| Formula | Symmetry | System | Theory | Remark | Result |
|---|---|---|---|---|---|
| β-SnSe | - | selenium monovacancy (VSe) | r²SCAN+rVV10 with HSE06 band edges | further charges may be stable; By its imaginary polar vibration the perfect crystal would distort at 0 K, and these numbers are for the undistorted form | trap level E$_t$ − E$_v$ (0/2+) 0.26 eV; trap depth E$_c$ − E$_t$ (0/2+) 0.22 eV |
| β-Ga$_2$O$_3$ | C2/m, #12 | beryllium–zinc defect pair (BeGa–ZnGa) | r2SCAN | the host may rearrange around Be_Ga–Zn_Ga(+1) | trap level E$_t$ − E$_v$ (0/1+) -0.04 eV |
| CuGeAsS | R3m, #160 | copper monovacancy (VCu) | HSE06 | - | trap level E$_t$ − E$_v$ (1-/0) 0.07 eV; trap depth E$_c$ − E$_t$ (1-/0) 0.32 eV |
| o-HfO$_2$ | Pca2$_1$, #29 | magnesium–vacancy defect pair (MgHf–VO) | HSE06 | - | trap level E$_t$ − E$_v$ (1-/0) 4.50 eV; trap depth E$_c$ − E$_t$ (1-/0) 1.59 eV; trap level E$_t$ − E$_v$ (2-/1-) 4.62 eV; trap depth E$_c$ − E$_t$ (2-/1-) 1.46 eV; trap level E$_t$ − E$_v$ (4-/2-) 5.69 eV; trap depth E$_c$ − E$_t$ (4-/2-) 0.40 eV |
| cubic SrTiO3 | Pm-3m | Zr on Sr's site | r²SCAN with HSE06 band edges | further charges may be stable; The perfect crystal gains by a distortion that a defect or a carrier set off in another calculation, so it is probably unstable at 0 K, and these numbers are for the undistorted form | trap level E$_t$ − E$_v$ (1+/2+) 3.33 eV; trap depth E$_c$ − E$_t$ (1+/2+) 0.00 eV; trap level E$_t$ − E$_v$ (0/1+) 3.34 eV; trap depth E$_c$ − E$_t$ (0/1+) 0.00 eV |
| Ag$_3$NbSe$_2$S$_2$ | Cmm2, #35 | silver-on-niobium antisite defect (AgNb) | r²SCAN+rVV10 with HSE06 band edges | further charges may be stable | trap level E$_t$ − E$_v$ (0/1+) 0.31 eV; trap depth E$_c$ − E$_t$ (0/1+) 1.97 eV; trap level E$_t$ − E$_v$ (1-/0) 0.96 eV; trap depth E$_c$ − E$_t$ (1-/0) 1.32 eV; trap level E$_t$ − E$_v$ (2-/1-) 1.77 eV; trap depth E$_c$ − E$_t$ (2-/1-) 0.51 eV |
| In$_7$AlP$_8$ | F$\bar{4}$3m, #216 | indium-site tin (SnIn), Wyck. 4a, frac. coords. 0 0 0 | DD-RSH-CAM | - | trap level E$_t$ − E$_v$ (0/1+) 1.73 eV; trap depth E$_c$ − E$_t$ (0/1+) 0.01 eV |
| zincite (ZnO) | - | tin–vacancy defect pair (SnZn–VO) | HSE06 | Sn_Zn–v_O(+4) may not be converged | trap level E$_t$ − E$_v$ (2+/4+) 0.02 eV; trap depth E$_c$ − E$_t$ (2+/4+) 2.51 eV |